Calculated properties

Compound, System, Method, Mean bond length from Pd to hydroxide [Å], Mean bond length from Pd to water [Å], Mean number of hydrogen bonds donated to the outer waters, Mean number of hydrogen bonds accepted from the outer waters
[Pd(OH)3(H2O)]⁻ in aqueous solution, "square-planar geometry, singlet state", B3LYP-D4/C-PCM with 12 explicit outer waters, 2.024, 2.097, 4.3, 6.3